We ran r2SCAN on trigonal Na5V4O8 (P-3m1) and found that its mass per unit volume is 3.87 g/cm^3, its E_coh is 4.99 eV/atom and its density of states at the Fermi level is 0.112 per eV per atom.
We ran r2SCAN on orthorhombic manganese tetraboride (Pnnm) and found that its mass per unit volume is 4.53 g/cm^3, its formation energy with respect to competing phases is -48 meV atom⁻¹, its E_coh is 5.83 eV/atom and its density of states at the Fermi level is 0.05 per eV per atom. Measurements on MnB4 (monoclinic) find a density of 4.45 g/cm³ (theoretical density from lattice).
When orthorhombic CsCrON (Imma) is calculated with PBE, the mass per unit volume is 4.91 g/cm^3, the formation energy with respect to competing phases is 82 meV atom⁻¹, the E_coh is 4.37 eV/atom and the density of states at the Fermi level is 0.46 per eV per atom.
We ran r2SCAN+rVV10 on Cs4Si5P4S6 (I-4) and found that its mass per unit volume is 3.11 g/cm^3, its formation energy with respect to competing phases is 100 meV atom⁻¹ and its E_coh is 3.97 eV/atom.
We ran r2SCAN+U on FeMoF6 (I4/m) and found that its mass per unit volume is 3.68 g/cm^3 and its formation energy with respect to competing phases is 18 meV atom⁻¹.
When cubic Laves phase TmAl2 is calculated with PBE, the mass per unit volume is 6.25 g/cm^3, the formation energy with respect to competing phases is -76 meV atom⁻¹ and the density of states at the Fermi level is 0.68 per eV per atom. Experiment gives TmAl2 (Fd-3m) a density of 6.286 g/cm³ (X-ray density).
When tetragonal Cs4Ag2F13 (P4/mmm) is calculated with r2SCAN+rVV10, the mass per unit volume is 4.67 g/cm^3, the formation energy with respect to competing phases is 22 meV atom⁻¹ and the E_coh is 3.05 eV/atom.
When monoclinic silver orthovanadate (C2/c) is calculated with r2SCAN+rVV10, the mass per unit volume is 6.46 g/cm^3, the formation energy with respect to competing phases is -38 meV atom⁻¹ and the E_coh is 4.50 eV/atom.
When AcZn2Si2 (I4/mmm) is calculated with r2SCAN+rVV10, the mass per unit volume is 7.04 g/cm^3, the formation energy with respect to competing phases is 26 meV atom⁻¹, the E_coh is 3.79 eV/atom and the density of states at the Fermi level is 0.35 per eV per atom.
When rhombohedral Cs3Rb (R-3m) is calculated with r2SCAN+rVV10, the mass per unit volume is 1.81 g/cm^3 and the E_coh is 0.76 eV/atom.
We ran r2SCAN+rVV10 on monoclinic copper(II) tetrachloroaluminate (C2/m) and found that its mass per unit volume is 2.37 g/cm^3, its formation energy with respect to competing phases is 38 meV atom⁻¹ and its E_coh is 3.54 eV/atom.
When hexagonal GdRh5H3 (P-6m2) is calculated with r2SCAN, the mass per unit volume is 10.44 g/cm^3, the E_coh is 4.46 eV/atom and the density of states at the Fermi level is 0.73 per eV per atom.
When monoclinic Cs6FeCrS6 (Cm) is calculated with r2SCAN, the mass per unit volume is 3.72 g/cm^3, the formation energy with respect to competing phases is -14 meV atom⁻¹ and the E_coh is 3.37 eV/atom.
When orthorhombic MgFe2As (Cmcm) is calculated with r2SCAN, the mass per unit volume is 5.63 g/cm^3, the E_coh is 3.68 eV/atom and the density of states at the Fermi level is 0.323 per eV per atom.
We ran r2SCAN+rVV10 on rhombohedral antimony tribromide (R-3) (non-spin-polarized) and found that its mass per unit volume is 4.25 g/cm^3 and its E_coh is 2.46 eV/atom. As measured, SbBr3 (phase not stated) has a density of 4.35 g/cm³ (298 K) and a cohesive energy of 2.25 eV per atom (heats of formation).
We ran r2SCAN+U on Li3Fe2CrO6 (C2/m) and found that its mass per unit volume is 4.31 g/cm^3 and its formation energy with respect to competing phases is 17 meV atom⁻¹.